When α-V<sub>2</sub>O<sub>5</sub> (+0.75% shear strain between [010] and [001]) is calculated with PET-OMAD-S (machine-learned potential), the strain energy is 0.077 meV atom⁻¹ and the σ<sub>shear</sub> is 0.227 GPa.
When Sr<sub>3</sub>AsClBr<sub>2</sub> [No. 123] is calculated with PET-OMat-S (machine-learned potential), the polycrystalline shear modulus in the Voigt-Reuss-Hill approximation is 19.51 GPa, the Young's modulus (Voigt–Reuss–Hill average) is 48.25 GPa, the C<sub>11</sub> is 74.27 GPa, the C<sub>12</sub> is 9.88 GPa, the C<sub>13</sub> is 9.09 GPa and the C<sub>33</sub> is 70.25 GPa.
When LuHgPb [P63/mmc] is calculated with MACE-MPA-0 (machine-learned potential), the frequency of the lowest Γ-point optical mode (negative values denote imaginary frequencies) is -36.56 cm⁻¹.
When AgSbS<sub>16</sub>F<sub>6</sub> [No. 15] (at 0.5 GPa) is calculated with HSE06+D3(BJ), the calculated VBM–CBM gap is 3.65 eV.
We ran vdW-DF3-opt1 on CdPb4Se5 [I4/mmm] (remark: doubtful: it includes the strain energy of another functional's geometry) and found that its E<sub>f</sub> is -0.53 eV per atom.
When Zr2TiCu3 [P4/mmm] is calculated with HSEsol, the DOS near E<sub>F</sub> (about ±0.2 eV) is 0.416 states/eV per atom, the spin polarization near E<sub>F</sub> is -5.82 % and the highest spin magnetic moment among all atomic sites is 0.939 μ_B.
As measured, CdGeP2 (I-42d) has a Debye temperature of 340 K (chalcopyrite, calorimetric, 0 K value, low-temperature specific heat). We ran r²SCAN on CdGeP<sub>2</sub> chalcopyrite and found that its C<sub>33</sub> is 100.5 GPa, its C<sub>44</sub> is 52.88 GPa, its Voigt-Reuss-Hill Poisson ratio ν<sub>VRH</sub> is 0.276, its isotropic aggregate V<sub>P</sub> is 5.268 km s⁻¹, its polycrystalline shear wave velocity is 2.931 km s⁻¹ and its Debye temperature from elastic constants is 344.4 K.
When ZnCl<sub>2</sub> [No. 166] is calculated with rev-vdW-DF2, the calculated VBM–CBM gap is 4.03 eV.
When TiVO4 [I41md] (+2% uniaxial strain along [100], other dimensions held) is calculated with r²SCAN, the mean NN distance is 1.855 angstrom, the shortest V–neighbor distance in the first coordination shell is 1.820 angstrom and the longest V–X distance (X = first-shell neighbor) is 2.056 angstrom.
We ran HSE06 on UCsF<sub>6</sub> [No. 148] and found that its highest spin magnetic moment among all atomic sites is 1.075 μ_B.
We ran PBEsol on NbZrLaO<sub>6</sub> [No. 163] (on the lattice of LaTiNbO6) and found that its electron effective mass is 1.57 m_0.
When NiAgRh3 [Cm] is calculated with r²SCAN, the DOS near E<sub>F</sub> (about ±0.2 eV) is 1.218 states/eV per atom, the spin polarization near E<sub>F</sub> is -21.40 % and the highest spin magnetic moment among all atomic sites is 0.830 μ_B.